First-principles data

## amorphous In-Zn-O with In:Zn = 2:1, Zn atom (neighbours O at 2.05, 2.10, 2.10 and 2.23 Å; H at 1.70 Å; nearest metal Zn at 2.80 Å; 1.7 Å from the defect) at an O vacancy holding one H (charge -1; as H on metal; the missing O was bonded to 2 In and 1 Zn; nearest metals In at 1.4 Å, In at 2.0 Å, Zn at 3.1 Å, Zn at 3.2 Å and In at 3.7 Å)
HSE06 ΔSCF on r2SCAN geometries results
remark: not checked against measurements; a learned potential made the glass; metals trap two of the electrons, and in HSE06 such forms are almost never as stable as charge +1; includes a lasting rearrangement of the glass; without the cell's charged background, about 0.2 eV higher per unit of positive charge
Zn 2p chemical shift in binding energy, referenced to the average of all Zn sites in the defect-free film: 0.23 eV

## cubic InP (F-43m), C–vacancy defect pair (C_P–V_P), charge +1, spin 1/2, about Cs symmetry, nucleus: P with 4 In at 2.53 to 2.58 Å, 2.53 Å from the atom with the most spin
PBEsol on HSE06 geometries results
remark: this charge is never the stable one
atomic spin population (Voronoi partitioning): 0.040 electrons

## 4H-SiC (P6_3mc), Pt substitutional on Si (Pt_Si), 4H, Si(h) site, q = +2
HSE06 (partly with r2SCAN force constants) + T-matrix results
remark: not checked against measurements; the defect's scattering is probably a little low; a charged defect's resonance can depend on the cell's size; from a small supercell, whose images affect the defect strongly
minimum resonant phonon-scattering frequency, sharp or broad, from the phase shifts δ(ω): 3.3 THz

## N diffusion along the symmetrical [1-10] tilt boundary (Σ = 3, (111) boundary plane) in body-centred cubic Ta
PBEsol results
remark: the same calculation in r2SCAN missed its lab check
N interstitial migration barrier along [1-10]: 2.46 eV
N interstitial migration barrier along [11-2]: 2.46 eV

## reaction Rh(CH2CHCHCH2)(Cp)* + O* → Rh(cyclo[CCHCHCHCH])(CH2CHCHCH2)* + OH* on Rh(100)
harmonic transition-state theory on r2SCAN+rVV10//rev-vdW-DF2 results
remark: the same calculation in rev-vdW-DF2 missed its lab check on barriers; an adsorbate's ring lies on the surface, and has nearly left its metal; a lower path, on which other bonds change too, may exist
log10 k_fwd (s⁻¹ per site, unit coverages) at 200 °C: -5.6
log10 k_fwd (s⁻¹ per site, unit coverages) at 300 °C: -2.5
log10 k_fwd (s⁻¹ per site, unit coverages) at 400 °C: -0.3
lg(k_rev/s⁻¹) at 300 °C, site-normalised, unit coverages: -7.7

## H-covered 2×2 InN(0001) with adsorbed N adatoms, reaction B(C2H5)3(g) + H* → B(C2H5)2* + C2H6(g) (exchange with a surface group; the molecule's C atom bonds to the surface group's H atom, and the rest of the molecule stays on the surface) at a surface N adatom, 1.30 nm² surface cell
r2SCAN+rVV10 results
remark: not checked against measurements
Ea from the adsorbed state: 1.87 eV
transition state energy with respect to the isolated reactants: 0.39 eV
reverse barrier from the adsorbed products: 2.20 eV

## P42/nmc-phase ZrO2 whose cation sites are 12.5% Ga and whose O sites are 3.12% vacant, the vacancies compensating the dopant, epitaxially strained to the (111) plane of the polar phase at 0% biaxial strain, in its own lowest-energy orientation, single Zr28Ga4O62 SQS
r2SCAN+rVV10 results
remark: the tetragonal cell is distorted, and is tetragonal only on average
calculated density: 5.922 g cm⁻³
effective IR-active phonon frequency: 265 1/cm

## theta-Al2O3, Hf–Mg defect pair (Hf_Al–Mg_Al), charge -1, spin 1/2, on the Al site with 6 O at a mean 1.93 Å and the Al site with 6 O at a mean 1.93 Å, about C1 symmetry, nucleus: O with 2 Al at 1.75 to 1.82 Å and 1 Hf at 2.05 Å, 2.05 Å from the atom with the most spin
r2SCAN on HSE06 geometries results
electric quadrupole interaction constant eQV_zz/h of O-17: -1.14 MHz
atomic spin population (Voronoi partitioning): 0.080 electrons

## the aqueous conversion of [Cr(C2H5O7P2)(OH)(H2O)3]⁻ (octahedral, quartet, ligand bound by 2 phosphoryl O, protonated at alcohol O and phosphoryl O) to [Cr(C2H4O7P2)(H2O)3]⁻ (octahedral, quartet, ligand bound by 1 alcohol O and 2 phosphoryl O, protonated at phosphoryl O), balanced by liquid water; ligand, in any protonation state: 1-hydroxyethane-1,1-diphosphonate
PBE0-D3(BJ)/SMD//B3LYP-D4 with no outer waters results
remark: not checked against measurements
standard free energy change ΔG° at 25 °C: 10.0 kJ mol⁻¹

## OsSi (Pm-3m), free-standing (111) nanofilm (thickness 1.78 nm), 21 atomic planes, top and bottom surfaces terminated by silicon
RPBE on rescaled r2SCAN geometries results
electronic density of states at the Fermi energy, N(EF): 0.253 states/(eV atom)

## amorphous In-Ga-O with In:Ga = 3:1, In atom (bonded to 7 O; to 6 O without the defect; 3.79 Å from the defect) at an O vacancy holding one H (charge -1; as H on metal; the missing O was bonded to 2 In and 2 Ga; nearest metals Ga at 1.8 Å, In at 2.3 Å, In at 2.6 Å, Ga at 3.4 Å and Ga at 3.5 Å)
LAK on r2SCAN geometries results
remark: such values missed their lab check, which had only other elements; a learned potential made the glass; the structure isn't a minimum in HSE06; it may ionize in a larger cell; metals trap two of the electrons, and in HSE06 such forms are almost never as stable as charge +1; includes a lasting rearrangement of the glass
¹¹⁵In quadrupole coupling C_Q (eQV_zz/h): -300 MHz

## wurtzite AlN (P63mc), Ni on Al's site, charge -2, spin 1/2, about Cs symmetry, nucleus: N with 4 Al at 1.88 to 1.90 Å, 3.18 Å from the atom with the most spin
DD-PBE0 on HSE06 geometries results
¹⁴N isotropic hyperfine coupling constant: 2.44 MHz
¹⁴N dipolar HFCC A_dip (A∥ = A_iso + 2A_dip): 0.50 MHz
quadrupolar coupling constant CQ for nitrogen-14: -0.08 MHz
atomic spin population (Voronoi partitioning): 0.008 electrons

## dissociation of adsorbed N2O into adsorbed NO and N on Ir(111) at an EtCp precoverage of 1.9 nm⁻², surface cell area 1.61 nm²
harmonic transition-state theory on optB88-vdW//rev-vdW-DF2 results
remark: the same calculation in rev-vdW-DF2 missed its lab check on clean surfaces' barriers
log10 kf(200 °C) in s⁻¹: 6.6
log10 kf(300 °C) in s⁻¹: 7.8
log10 kf(400 °C) in s⁻¹: 8.7
log10 of the reactive sticking probability at 300 °C, assuming no blocking by the layer: -0.9

## the aqueous oxidation of the Si-B bond of Si(OH)3-BH3⁻ (a cluster model of boron-doped silicon) by HO2⁻, 3 further explicit waters, etchant at 1 mol/L, an alternative to the lowest path found, multistep oxidation
DLPNO-CCSD(T)/CBS//B3LYP-D4 plus ωB97M-V/SMD solvation results
remark: this method missed its lab check; continuum solvation is poor at so high a charge
effective activation Gibbs energy at 25 °C (maximum rise above the lowest preceding minimum, reactants included): 81.4 kJ mol⁻¹

## hydrogen diffusion along the (10-11)[1-210] symmetric tilt grain boundary in hexagonal close-packed titanium
PBEsol results
remark: the same calculation in r2SCAN missed its lab check
diffusion activation energy along [1-210], including any defect formation: 0.42 eV
diffusion activation energy along [10-1-2], including any defect formation: 0.55 eV
activation energy in the easiest direction minus the bulk value: -0.12 eV
segregation-corrected activation energy difference, Qgb + E_seg − Q_bulk (easiest direction): -0.21 eV

## amorphous oxide with a metal composition of In:Ga:Zn = 3:2:1, H atom (neighbours Ga at 1.57 Å (which has 3 O), Zn at 1.95 Å (4 O); nearest O at 2.36 and 2.57 Å) at an O vacancy with one H 3.3 Å away (charge 0; as H on metal; the missing O was bonded to 1 Ga and 3 Zn; the metals nearest to the vacant site are Ga at 1.7 Å, In at 1.9 Å, Zn at 2.2 Å, Ga at 3.3 Å and In at 3.8 Å)
LAK on r2SCAN geometries results
remark: a learned potential made the glass; this form is never the stable one in HSE06
l = 0 component of the spin population in the atom's PAW augmentation sphere: 0.002 electrons

## surface reaction ScBr3(ads) → ScBr2(ads) + Br(ads) on Al/Sc-terminated Al3Sc(111) initially covered with CH3CH(CH2)CH3 at 3.4 per nm², surface cell area 1.16 nm²
harmonic transition-state theory on r2SCAN+rVV10//rev-vdW-DF2 results
remark: the same calculation in rev-vdW-DF2 missed its lab check on clean surfaces' barriers; the barrier may be too high, as the path starts above the reactants' lowest state; the saddle has no imaginary mode on a rigid slab; the layer rearranges into a higher form than its reference, and a lower one may exist; any barrier to entering the layer is left out; may be too fast, as any rise to the separated fragments isn't counted
log10 of the reactive sticking probability at 300 °C, assuming no blocking by the layer: 0.0

## gaseous Ti(NMe2)2, name: bis(dimethylamido)titanium
G0W0@ωB97X-D3(BJ)//ωB97X-D3(BJ) results
remark: not checked against measurements
binding energy of occupied level 1 counted down from the HOMO, degenerate levels counted once: 6.0 eV
binding energy of occupied level 2 counted down from the HOMO, degenerate levels counted once: 6.6 eV
binding energy of occupied level 3 counted down from the HOMO, degenerate levels counted once: 7.9 eV
binding energy of occupied level 4 counted down from the HOMO, degenerate levels counted once: 8.2 eV
binding energy of occupied level 5 counted down from the HOMO, degenerate levels counted once: 10.7 eV
binding energy of occupied level 6 counted down from the HOMO, degenerate levels counted once: 10.8 eV

## ZrF4(g) + 8 SiH3Cl(g) → ZrSi2(s) + 4 SiCl2(g) + 2 SiF2(g) + 12 H2(g)
RPBE//rev-vdW-DF2 results
remark: this method missed its lab check, putting depositions too far uphill
ΔEel for the reaction: 7.93 eV
Gibbs free energy change at 200 °C for gaseous reactants and products each at 1 bar: 2.14 eV
Gibbs free energy change at 300 °C for gaseous reactants and products each at 1 bar: 1.07 eV
Gibbs free energy change at 400 °C for gaseous reactants and products each at 1 bar: -0.01 eV

## (010)-oriented β-Ga2O3 with a hydroxylated surface (terminal OH: 5.8 × 10¹⁴ cm⁻², bridging OH: 5.8 × 10¹⁴ cm⁻²), C atom (in CH4GaO; bonded to 3 H and Ga) of the adsorbed product of the step O-GaMe2* + H2O → O-GaMe(OH)* + CH4 (earlier: GaMe3 binds at O-H and loses Me as CH4), coverage = 0.73/nm2
r2SCAN on r2SCAN+rVV10 geometries results
remark: the product may have lower forms
Bader atomic charge q(C) in the electronic ground state: -0.40 e
Bader charge on core-ionised C, counting the hole's positive charge: -1.20 e
gain in QTAIM electron population of the adsorbate due to the core hole (exaggerates the charge transfer): 0.19

## amorphous In-Ga-O with In:Ga = 1:2, O atom (bonded to 2 In and 1 Ga at 1.80 to 2.22 Å), quenched, defect-free, sample ID 3
LAK on r2SCAN geometries results
remark: such values missed their lab check; a learned potential made the glass; the sign means little, as η is near 1
¹⁷O quadrupolar coupling constant C_Q: -3.58 MHz

## regular Si-Si bond with 2 added F atoms near the Si4O5N2/Si(001) interface, distance from interface 2 into the amorphous Si4O5N2: 0.1 Å
r2SCAN results
remark: one site in one model; one charge is only metastable; the same calculation in HSE06 missed its lab check
Et − Ev (+2/0), Si: -0.74 eV

## rhombohedral LaAlO3, N substitutional on O (N_O), spin-polarized, total moment 1 μB at charge state +4 and 0 μB at charge state +3
r2SCAN results
remark: it has rearranged away from the named sites; one charge would lose its carrier to a band; from an extrapolated curve; such barriers missed their lab check, and real ones can be far lower
Marcus barrier for electron capture in charge state +4: 2.35 eV
hole capture barrier Eb (classical, CCD, initial charge state q = +3): 0.43 eV
Eb (Marcus), hole capture, q = +3: 0.44 eV

## pristine aluminum (111) substrate, surface Al atom (bonded to 6 Al, and to O of the adsorbate; 0.4 Å above the adsorbate-free surface's top heavy atom) beside intact adsorbed AlMe2(OiPr), coverage = 0.91/nm2
RPBE ΔSCF on r2SCAN+rVV10 geometries results
remark: its lab check passed, but had no case like this
Al 2p3/2 binding energy (referenced to the Fermi level, calibrated to one measured line): 73.16 eV
Al 2p3/2 CLS relative to the substrate component: 0.52 eV

## amorphous oxide with a metal composition of In:Ga:Zn = 2:3:1, Ga atom (bonded to 4 O; 3.39 Å from the defect) at an O vacancy holding one H (charge -1; as H on metal; the missing O was bonded to 2 In, 1 Ga and 1 Zn; nearest metals In at 1.7 Å, Zn at 2.2 Å, Ga at 2.3 Å, In at 3.1 Å and Ga at 3.4 Å)
HSE06 on r2SCAN geometries results
remark: such values missed their lab check; a learned potential made the glass; it may ionize in a larger cell; metals trap two of the electrons, and in HSE06 such forms are almost never as stable as charge +1
⁷¹Ga quadrupole coupling constant (C_Q): 10.3 MHz

## amorphous GeSe2, reaction Ge-Se + HF → Ge-F + H-Se of one molecule with one Ge-Se bond, at one 2.41 Å bond picked as typical, with the attacked Ge bonded to 4 Se, and the leaving Se to 2 Ge at an angle of 103° to the bond
r2SCAN on r2SCAN+rVV10 geometries results
remark: barely checked against measurements; a learned potential made the glass; probably about 0.2 eV too low, to judge by coupled cluster on molecules; a higher saddle may lie on the way
ETS − E(lowest state of the molecule beside the bond): 1.27 eV

## amorphous oxide with a metal composition of In:Ga:Zn = 4:1:1, O atom (bonded to 2 In and 1 Zn; 3.46 Å from the defect) at interstitial H (charge +1; as a hydroxyl; nearest metals Ga at 2.7 Å, In at 2.7 Å, In at 2.8 Å, In at 2.9 Å and In at 3.0 Å)
LAK on r2SCAN geometries results
remark: such values missed their lab check; a learned potential made the glass; includes a lasting rearrangement of the glass
¹⁷O quadrupolar coupling constant C_Q: 2.92 MHz

## reaction Ti(CH3)2Cp2(g) + SiH3N(CH3)2(g) → TiSi(s) + 16/7 CpH(g) + HN(CH3)2(g) + H2(g) + 4/7 CH4(g)
CCSD(T) with measured sublimation enthalpies and rev-vdW-DF2's formation energy of the solid results
reaction enthalpy at 298 K: 0.85 eV

## (-111) facet of monoclinic ZrO2 hydroxylated to 4.5 bridging OH sites per nm², band of the bend of OH bonded to Hf and two Zr (the higher in wavenumber of 2 such; one mode per cell) at the reacting site before the step O-HfCl3* + H2O → O-HfCl2(OH)* + HCl (earlier: HfCl4 binds at O-H and loses Cl as HCl), cell area 1.3 nm²
PBEsol results
remark: not checked against measurements; rough, from few k-points
infrared band strength per cell, summed over the two in-plane axes: 240 km/mol

## amorphous oxide with a metal composition of In:Ga:Zn = 1:3:6, 11 O atoms (those within 4 Å of the defect) at interstitial H (charge -1; as H on metal; nearest metals Zn at 1.7 Å, Zn at 1.7 Å, Ga at 2.9 Å, Zn at 3.1 Å and Ga at 3.4 Å)
r2SCAN results
remark: not checked against measurements; a learned potential made the glass; usually not the lowest form at this charge; without the cell's charged background, about 0.2 eV higher per unit of positive charge
average initial-state O 1s core-level binding energy shift relative to the same atoms in the defect-free structure: -0.06 eV

## the reactant complex of the gas-phase protolysis AlCl3 + CH3C(O)OH → Al(CH3C(O)O)Cl2 + HCl, singlet
r2SCAN-D4//ωB97X-D3(BJ) results
remark: not checked against measurements
enthalpy relative to the separated reactants at 298 K: -155.3 kJ mol⁻¹

## bixbyite In2O3 (Ia-3), Co on In's site, on the In site with 6 O neighbours at a mean 2.18 Å, net spin 4 μB at charge 0 and 3 μB at charge -1
HSE06 results
remark: the host also self-traps holes; such energies were too low in their lab check
vertical PL energy, valence band hole captured by the defect at q = -1: 1.19 eV